Calculated properties

initially bare monoclinic HfO2(-111), after adding 5.3 HF per nm², one impact of a neutral 25 eV Ar atom, normal incidence, impact line 1.68 Å from a H atom 0.8 Å below the top and 1.51 Å from an O atom 1.7 Å below the top, slab at 0 K, at peak force on the projectile by r²SCAN molecular dynamics (remark: the total energy wasn't well conserved; one trajectory, not a mean) → projectile kinetic energy E_k 0.55 eV
CoCp(CO)2 adsorbed on bare β-Si3N4(0001), coverage 0.67 × 10¹⁴ cm⁻², molecular state by r²SCAN+rVV10 (remark: the surface is metastable, as it has a lower form) → shortest Co_ads–Si_surf bond distance 2.19 Å, shortest O_ads–Si_surf bond distance 1.69 Å, shortest C_ads–N_surf bond distance 1.34 Å, largest change in carbon-oxygen bond length on adsorption 0.220 Å, largest change in cobalt-carbon bond length on adsorption 0.166 Å, largest change in carbon-carbon bond length on adsorption -0.014 Å
cubic O3Y2 (Ia-3), O_i–Si_Y, ground-state configuration in each charge state by HSE06 (remark: not checked against measurements) → lowest principal elastic dipole moment at charge -1 and E_F = E_v (positive sign: defect expands the lattice) -3.8 eV, P_2 (principal elastic dipole components ordered P_1 ≤ P_2 ≤ P_3, positive = expansive), q = -1, E_F = E_VBM -0.7 eV, most positive principal value of the elastic dipole tensor for charge state -1, Fermi level pinned at the VBM (positive for an expansive defect) 16.3 eV
nearest-neighbor Cl_S–Cl_S pair on opposite sides of a free-standing 2H-WS2 monolayer by HSE06 → thermodynamically stable charge state with the Fermi level at mid-gap 1 e, maximum stable charge state 2 e, lower end of the range of stable charges -1 e
fluorinated monoclinic ZrO2(-111), with 18.0 F per nm², band of the Zr-F stretch of F bonded to two Zr (mixed with the antisymmetric Zr-F stretch of F bonded to three Zr; the lower in wavenumber of 2 such; 3 modes per cell), 1.3 nm² surface cell by r²SCAN+rVV10 (remark: such values missed their lab check in r2SCAN+rVV10; less sure, as it couples to atoms that were held) → harmonic freq. (intensity-weighted avg.) 464 1/cm
O_i defect in amorphous In-Zn oxide, cation ratio In:Zn = 1:2, mean over 4 sites with 1 In + 3 Zn around the defect's anion, Fermi level at the conduction band minimum, against ½O2 by HSE06 (remark: a learned potential made the glass; not checked against measurements, and a related check on crystals missed) → energy required to form the defect in charge state -2 -0.76 eV
diffusion of the interstitial F along the Σ3 (111)[1-10] symmetric tilt grain boundary in CsCl-type RhAl by r2SCAN (remark: not checked against measurements) → defect formation energy at the boundary minus that of the same defect in bulk RhAl -1.99 eV
the gas-phase silylation Rh(MeCp)(chd) + SiH4 → Rh(SiH3)(chd) + MeCpH, MeCpH: 1-methylcyclopentadiene, chd: 1,3-cyclohexadiene by ωB97M-V//ωB97X-D3(BJ) (remark: not checked against measurements; the saddle lies below the separated products; part of the path wasn't followed, so the barrier may be higher; a far lower saddle may exist) → 298 K activation enthalpy for the singlet channel measured from the separated-reactant asymptote 129.6 kJ mol⁻¹
In-doped layered hexagonal GaN (8.33% of cation sites, layers held flat), epitaxially strained to the (0001) plane of the wurtzite phase at -1% biaxial strain, single Ga44In4N48 SQS by HSE06 on r²SCAN+rVV10 geometries (remark: not checked against measurements) → energy referenced to the wurtzite film 614.1 meV per formula unit
SiC (polytype 3C, space group F-43m, dopant In, C-site dopant occupancy 6.25%, concentration 3.0×10²¹ cm⁻³), without spin-orbit coupling, periodic arrangement of neutral dopant atoms, undoped bulk r2SCAN cell dimensions by LAK on r²SCAN geometries (remark: not checked against measurements; the valence band edge is ill-defined) → theoretical mean position of the second-lowest majority-spin-channel impurity band within the gap with respect to the valence-band top 1.44 eV, theoretical onset of the second-lowest majority-spin impurity band in the band gap above the VBM 1.02 eV, theoretical upper edge of the second-lowest majority-spin in-gap impurity band relative to the VBM 1.83 eV, electron occupancy of the next-to-lowest majority-spin impurity band in the gap 99 %, In site projection of the second-lowest spin-majority in-gap defect band 32 %, weight of the second-lowest majority-spin in-gap impurity band on the atoms neighboring In 24 %
the aqueous conversion of [Mn(C10H12N2O8)(H2O)]²⁻ (pentagonal bipyramidal, sextet, ligand bound by 2 amine N and 4 carboxyl O) to [Mn(C10H12N2O8)(H2O)2]²⁻ (capped octahedral, sextet, ligand bound by 2 amine N and 3 carboxyl O), balanced by liquid water; ligand, in any protonation state: ethylenediaminetetraacetate by r²SCAN-D4/SMD//B3LYP-D4 with no outer waters (remark: not checked against measurements) → ΔG⦵ at 25 °C 22.5 kJ mol⁻¹
manganese-containing Σ = 13 (510)[001] symmetrical tilt boundary in body-centred cubic Mo, 1.32 solute atoms/nm² by PBEsol (remark: the same calculation in r2SCAN missed its lab check) → minimum segregation energy over all sites, relative to the most stable bulk Mo site (negative if bound) -0.71 eV